| compound | case | theory | remark | result |
|---|---|---|---|---|
| amorphous SiO2 surface with an OH density of 4.1 nm⁻² | reaction OH* + BuSH → SBu* + H2O (BuSH = butanethiol), 1.45 nm² surface unit cell | r2SCAN+rVV10 | this method missed its lab check on barriers; one patch of a glass that a learned potential made; the slab has a lower form | Ea from the adsorbed state 1.61 eV; energy of the transition state with respect to the separated reactants 0.67 eV |
| Cl-passivated Si(001)-(2×1) with one C atom immediately below the reaction site | reaction SiCl2(g) + Cl* → SiCl3* (insertion in a surface bond) at a surface Si atom, surface cell area 2.36 nm² | ωB97M-V//r2SCAN+rVV10 | not checked against measurements | activation barrier from the adsorbed state 0.44 eV; ETS − E(separated reactants) 0.09 eV; reverse barrier height Eb,rev 1.28 eV; overall energy barrier (largest rise from any state to a later one) 0.44 eV |
| amorphous RuO2 film on Ru(0001) bearing 3.8 OH/nm² (model of the native oxide on Ru) | reaction O-H* + SiMe3(NMe2) → O-SiMe3* + HNMe2 (SiMe3(NMe2) = (dimethylamino)trimethylsilane), 1.57 nm² surface unit cell | RPBE//r2SCAN+rVV10 | r2SCAN+rVV10 missed its lab check on barriers; a structure isn't fully relaxed; includes a change of the surface's moments; includes a rearrangement of the surface; its electronic state is in doubt; one patch of a glass that a learned potential made; other bonds change too | Ea from the adsorbed state 0.97 eV |
| H:Si(111) surface | reaction SiHCl3(g) + H* → SiHCl2* + HCl(g) (exchange with a surface group; the two bonds swap partners) at a surface Si atom, 1.15 nm² surface cell | HSE06-D3(BJ)//r2SCAN+rVV10 | not checked against measurements | Ea (from the adsorbed state) 2.14 eV; barrier height measured from the separated reactants 1.76 eV; back-reaction barrier from the surface-bound products 1.66 eV; effective barrier with desorption included (largest climb from any state to a later one along the reaction path) 2.14 eV |